DFT results

| formula | system | method | remark | result |
|---|---|---|---|---|
| amorphous SiO<sub>2</sub> with a surface F coverage of 4.1 nm⁻² | etch step (*O)SiF3 + CHF3(g) → *OCHF2 + SiF4(g) (CHF3 breaking the last Si-O back bond; once the site has reacted with 2 HF), initial coordination shell of the reacting Si: 3 F at 1.56, 1.57 and 1.57 Å plus 1 O at 1.60 Å, scissile bond 1.60 Å, supercell area 1.45 nm² | HSE06-D3(BJ)//r2SCAN+rVV10 | r2SCAN+rVV10 missed its lab check on barriers; a lower path may exist; one patch of a glass that a learned potential made; one site of one small amorphous model; the surface is metastable, as it has a lower form | activation energy from the adsorbed state 3.33 eV; TS energy relative to isolated reactants 3.08 eV; E<sub>a</sub>,rev (from adsorbed products) 3.20 eV; overall energy barrier (largest increase from any state to a subsequent one, including desorption) 3.33 eV |
| Mo<sub>2</sub>N(001) (β phase, bare surface) | etch step ClF3(g) → Cl (on 2 Mo) + 3 F (each on 1 Mo) (ClF3 breaking its Cl-F bond), in-plane supercell area: 1.44 nm2 | r2SCAN+rVV10 | not checked against measurements; no saddle was found; r2SCAN+rVV10's magnetism here may be an artefact; the surface is metastable, as it has a lower form | activation energy from the initial state 0.00 eV |
| Ge(111) surface with each topmost Ge atom bonded to one H atom | etch step (*Ge)SiBr3 + H2O(g) → *GeH + SiBr3(OH)(g) (H2O breaking the last Si-Ge back bond), lateral cell size: 1.25 nm² | HSE06-D3(BJ)//r2SCAN+rVV10 | r2SCAN+rVV10 missed its lab check on barriers | activation energy from the adsorbed state 1.83 eV; TS energy relative to isolated reactants 1.63 eV; E<sub>a</sub>,rev (from adsorbed products) 2.05 eV; overall energy barrier (largest increase from any state to a subsequent one, including desorption) 1.83 eV |
| otherwise bare AlN(11-20) surface | reaction N2H4(g) + H* → N2H3* + H2(g) (exchange with a surface group; the molecule's H atom bonds to the surface group's H atom, and the rest of the molecule stays on the surface) at a surface Al atom, computational cell spanning 1.07 nm^2 | r2SCAN+rVV10 | not checked against measurements; the barrier may be largely the molecule's release from another site | activation energy from the adsorbed state 1.40 eV; TS energy relative to isolated reactants -1.09 eV; reverse barrier from an intermediate 0.73 eV |
| pristine (110) facet of rutile-phase GeO<sub>2</sub> | etch step SOCl2(g) → Cl (on 1 Ge) + SOCl (on 1 Ge and 1 O) (SOCl2 breaking its S-Cl bond), lateral cell size: 1.07 nm² | RPBE//r2SCAN+rVV10 | not checked against measurements; sensitive to the slab's thickness | activation energy from the adsorbed state 0.28 eV; TS energy relative to isolated reactants 0.61 eV; E<sub>a</sub>,rev 0.61 eV; overall activation barrier ΔE‡ (largest uphill difference between any state and a subsequent one) 0.61 eV |
| amorphous phase of Si<sub>4</sub>O<sub>5</sub>N<sub>2</sub> | reaction Si-N + HBr → Si-Br + H-N of one molecule with one Si-N bond, at the bond with the most stable TS found | r2SCAN on r2SCAN+rVV10 geometries | barely checked against measurements; a learned potential made the glass; probably about 0.2 eV too low, to judge by coupled cluster on molecules; the attacked bond doesn't fully break | activation energy relative to the molecule's lowest-energy state next to the bond 0.22 eV |
| otherwise H-terminated Si(001)-(2×1) | reaction Si(SiH3)4(g) → Si(SiH3)3* + SiH3* (dissociative adsorption) at neighbouring atoms of two dimers in one row (bare Si and bare Si), 2.36 nm² simulation cell | rev-vdW-DF2//r2SCAN+rVV10 | r2SCAN+rVV10 missed its lab check on barriers; a lower path may exist | activation energy from the adsorbed state 0.47 eV; E<sub>TS</sub> relative to separated reactants -0.21 eV; E<sub>a</sub>,rev 2.62 eV; E<sub>a</sub>,overall (largest energy increase from any state to a later one) 0.47 eV |
| β-phase Si<sub>3</sub>N<sub>4</sub> (0001) surface functionalized with OH at 6.0 groups/nm² and NH at 6.0 groups/nm² | etch step (*N)2(*NH)SiF + HCl(g) → (*N)2SiClF···*NH2 (HCl adding across the Si-N back bond (to *NH)), lateral cell size: 1.50 nm² | r2SCAN+rVV10 | this method missed its lab check on barriers; the surface is metastable, as it has a lower form | activation energy from the adsorbed state 1.17 eV |
| hydroxylated MgO (111) surface carrying 13.1 bridging OH per square nanometre | reaction O-H* + TiCl4 → O-TiCl3* + HCl (first ligand exchange), 0.91 nm² simulation cell | rev-vdW-DF2//r2SCAN+rVV10 | r2SCAN+rVV10 missed its lab check on barriers; a lower path may exist; the path was followed in a higher electronic state; the saddle may be that of another motion | E<sub>a</sub> (relative to an intermediate) 0.26 eV; E<sub>TS</sub> relative to separated reactants -0.29 eV; E<sub>a</sub>,rev (from adsorbed products) 1.61 eV; overall energy barrier including desorption (largest rise from any state to a later one) 0.43 eV |
| GaAs(110) (clean surface) | etch step *Ga + *AsH2 + HCl(g) → *Ga-Cl + AsH3(g) (HCl turning AsH2 into AsH3; once the site has reacted with 2 HCl), lateral cell size: 1.35 nm² | rev-vdW-DF2//r2SCAN+rVV10 | not checked against measurements; a lower path may exist | activation energy from the adsorbed state 0.65 eV; TS energy relative to isolated reactants 0.18 eV; E<sub>a</sub>,rev (from adsorbed products) 0.38 eV |
| HfF4(100) | ligand transfer F* + HCOOH → HCOO* + HF, which hands HCOO to a top Hf atom (originally bonded to 6 F), 1.52 nm² cell | HSE06-D3(BJ)//r2SCAN+rVV10 | r2SCAN+rVV10 missed its lab check on barriers | activation energy from the adsorbed state 1.31 eV; transition state energy with respect to the separated reactants -0.26 eV; reverse activation barrier relative to the adsorbed products 0.64 eV |
| m-HfO<sub>2</sub>(-111) surface, adsorbate-free | reaction SiH3(NiPr2) → SiH3* + NiPr2* (dissociative adsorption), computational cell spanning 1.31 nm^2 | r2SCAN+rVV10 | this method missed its lab check on barriers; a higher saddle may lie on the way | activation energy from the adsorbed state 0.07 eV; TS energy relative to isolated reactants -1.41 eV; E<sub>a</sub>,rev 0.02 eV; overall ΔE‡ (greatest rise from any state to any that follows it) 0.07 eV |
| amorphous SiBCN (hydrogen content 8 at.%, cell composition Si<sub>28</sub>B<sub>24</sub>N<sub>54</sub>C<sub>8</sub>H<sub>10</sub>) | reaction B-N + CH3OH → B-OCH3 + H-N of one molecule with one B-N bond, representative site, bond length 1.44 Å, first shell of attacked B: 2 N + 1 C, first shell of leaving N: 2 B + 1 Si at 117° and 121° to the bond | r2SCAN on r2SCAN+rVV10 geometries | barely checked against measurements; the glass is a bond-switching model; other bonds change too; this glass's gap and easiest reactions may be those of defects; probably about 0.2 eV too low, to judge by coupled cluster on molecules; the attacked bond doesn't fully break | activation energy relative to the molecule's lowest-energy state next to the bond 1.81 eV |
| clean Ge(001)-2×1 | reaction SiH4(g) → SiH3* + H* (dissociative adsorption; SiH3 goes to the Ge atom and H to the B atom) at the two atoms of one dimer (bare Ge and bare B), 2.56 nm² cell | rev-vdW-DF2//r2SCAN+rVV10 | r2SCAN+rVV10 missed its lab check on barriers; a higher saddle may lie on the way; the saddle covers only a later part of the step | activation energy from the start of the reaction path 0.04 eV; E<sub>TS</sub> relative to separated reactants -0.41 eV |
| 4H-SiC(0001) with a monolayer of H bonded atop the surface Si atoms, one per Si | reaction Si-H* + ZnEt2 → Si-ZnEt* + C2H6 (ligand exchange on a hydrogen-ended surface), computational cell spanning 0.98 nm^2 | HSE06-D3(BJ)//r2SCAN+rVV10 with a ωB97M-V cluster correction | not checked against measurements; on the hexagonally stacked one of this polytype's two terraces | activation energy from the adsorbed state 2.00 eV; TS energy relative to isolated reactants 1.49 eV; activation barrier for the reverse reaction, starting from the adsorbed products 2.65 eV; overall energy barrier including desorption (largest rise from any state to a subsequent one) 2.00 eV |
| amorphous phase of HfSiO<sub>4</sub> | reaction Hf-O + H2S → Hf-SH + H-O of one molecule with one Hf-O bond, at the bond with the most stable TS found | rev-vdW-DF2 on r2SCAN+rVV10 geometries | barely checked against measurements; a learned potential made the glass; probably about 0.2 eV too low, to judge by coupled cluster on molecules; the search is unsure in glasses with a metal; the attacked bond doesn't fully break; a higher saddle may lie on the way | activation energy relative to the molecule's lowest-energy state next to the bond 0.72 eV |
| a-InGaZnO<sub>4</sub> surface with an areal OH density of 6.9 × 10¹⁴ cm⁻² | reaction OH* + EtOH → OEt* + H2O (surface group's replacement), computational cell spanning 1.16 nm^2 | HSE06-D3(BJ)//r2SCAN+rVV10 | not checked against measurements; one patch of a glass that a learned potential made; the barrier may be largely the molecule's release from another site | activation energy from the adsorbed state 0.75 eV; TS energy relative to isolated reactants -0.25 eV; activation barrier for the reverse reaction, starting from the adsorbed products 0.33 eV; overall energy barrier including desorption (largest rise from any state to a subsequent one) 1.10 eV |
| hydroxylated wz-ZnO(0001) with 5.6 bridging OH per nm² | reaction O-SnBr3* + H2O → O-SnBr2(OH)* + HBr (co-reactant's ligand exchange; following O-H* + SnBr4 → O-SnBr3* + HBr; the grafted Sn is bonded to one O and one OH of the surface), 1.08 nm² simulation cell | r2SCAN+rVV10 | this method missed its lab check on barriers; a lower path may exist; other bonds change too; the barrier may be largely the molecule's release from another site; the polar slab has an unscreened field; the products lie above the transition state; the reference surface relaxed to a lower form; the saddle covers only part of the step; the saddle may be that of another motion | activation energy from the adsorbed state 1.15 eV; E<sub>TS</sub> relative to separated reactants -0.25 eV; overall energy barrier including desorption (largest rise from any state to a later one) 2.03 eV |
| bare α-Al2O3(0001) | reaction SiH2(NEt2)2 → SiH2(NEt2)* + NEt2* (dissociative adsorption), computational cell spanning 1.37 nm^2 | RPBE//r2SCAN+rVV10 | r2SCAN+rVV10 missed its lab check on barriers; the saddle may be that of another motion | activation energy from the adsorbed state 1.31 eV; TS energy relative to isolated reactants 0.20 eV; E<sub>a</sub>,rev 0.10 eV |
| organosilicate glass (SiCOH) with CH3/Si = 1/3 (Si<sub>30</sub>C<sub>10</sub>O<sub>55</sub>H<sub>30</sub> model) | reaction Si-O + HBr → Si-Br + H-O of one molecule with one Si-O bond, at the bond with the most stable TS found | r2SCAN on r2SCAN+rVV10 geometries | barely checked against measurements; the glass is a bond-switching model; probably about 0.2 eV too low, to judge by coupled cluster on molecules; the attacked bond doesn't fully break | activation energy relative to the molecule's lowest-energy state next to the bond 1.15 eV |
| unpassivated GaSb(110) surface | etch step (*F)2GaF2 → the surface without it + GaF3(g) (GaF3 leaving; once the site has reacted with 3 F2), in-plane supercell area: 1.58 nm2 | rev-vdW-DF2//r2SCAN+rVV10 | not checked against measurements; other bonds change too; the products lie above the transition state; the saddle covers only part of the step | activation energy 0.41 eV; overall barrier including desorption (largest rise from any state to a later one) 1.62 eV |
| MoO<sub>3</sub>(010) (α phase, bare surface) | ligand transfer O* + GeF4 → O-GeF3* + F*, which hands F to a top Mo atom (originally bonded to 6 O), in-plane supercell area: 1.29 nm2 | HSE06-D3(BJ)//r2SCAN+rVV10 | not checked against measurements; the slab may be too thin | activation energy from the adsorbed state 0.93 eV; transition state energy with respect to the separated reactants 0.64 eV; reverse reaction barrier 0.15 eV; E<sub>a</sub>,overall (largest rise from any state to a later one) 0.93 eV |
| hydrogen-terminated Ge(001)-2×1 surface | reaction GaCH3(g) + H* → GaH(CH3)* (insertion in a surface bond) at a surface Sn atom next to Ge, 2.56 nm² simulation cell | HSE06-D3(BJ)//r2SCAN+rVV10 with a ωB97M-V cluster correction | not checked against measurements | activation energy from the adsorbed state 0.93 eV; E<sub>TS</sub> relative to separated reactants 0.55 eV; E<sub>a</sub>,rev 2.02 eV |
| GaN(0001) with a mixed termination of 75% Ga–NH<sub>2</sub> and 25% Ga–NH<sub>3</sub> | etch step *Ga + *NH2 + HBr(g) → *Ga-Br + NH3(g) (HBr turning NH2 into NH3), in-plane supercell area: 1.05 nm2 | ωB97M-V//r2SCAN+rVV10 | not checked against measurements; a higher saddle may lie on the way; the polar slab has an unscreened field; the saddle covers only a later part of the step; the saddle may be that of another motion | activation energy from the initial state 1.18 eV; transition state energy with respect to the separated reactants 0.22 eV |